First-principles data

Formula; Symmetry; System; Method; Remark; Result
an intermediate of the gas-phase ligand exchange Cu(iPr-amd) + AlH3 → CuH + AlH2(iPr-amd); -; "singlet, with both the old and the new bonds; iPr-amd: N,N'-diisopropylacetamidinate"; r²SCAN-D4//ωB97X-D3(BJ); not checked against measurements; H_rel (298 K, separated reactants as zero) -299.1 kJ/mol
RhSi; P213; free-standing 0.86 nm diameter [110] nanowire, 30 atoms per repeat, as Rh15Si15; RPBE on rescaled r²SCAN geometries; functionals differ widely on its moments; DOS at EF 0.534 states/(eV atom)
gas-phase dissociation MgH(NEtMe) → MgH + NEtMe; -; -; B2GP-PLYP-D3(BJ)//ωB97X-D3(BJ); not checked against measurements; 0 K bond dissociation energy 2.98 eV
the reaction Ni(CH2CHCH2)(Cp)* → Ni(CH2CHCH2)* + (Cp)* on Si-terminated NiSi2(111); -; -; RPBE//rev-vdW-DF2; DFT didn't follow the whole path; "reaction barrier measured from the adsorbed reactant 0.46 eV; apparent activation energy relative to the gas-phase reactant 0.01 eV"